With r2SCAN, we obtain for Ta substituting for Cu at the Σ5 (310)[001] symmetric tilt grain boundary in fcc Cu (one Ta atom per 0.20 nm² of boundary, pulled along its normal at 0 K with the lateral lattice held, 40-site bicrystal 3.6 Å across at its narrowest with boundaries 12 Å apart, strain counted from the clean bicrystal's length, tension positive) a normal stress under 0% tensile strain of -1.6 GPa, a normal stress under 3% tensile strain of 4.2 GPa, a normal stress under 6% tensile strain of 9.5 GPa, a normal stress under 9% tensile strain of 13.6 GPa, a normal stress under 12% tensile strain of 16.8 GPa and a normal stress under 15% tensile strain of 19.2 GPa.